DFT results

HSE run on MnTe2 (manganese ditelluride) (space group P63/mmc) (remark: not the ground state; doubtful: it includes the strain energy of another functional's geometry) finished: energy of formation = -0.26 eV/atom; vs measured: MnTe2 (Pa-3): formation enthalpy = -125.6 kJ/mol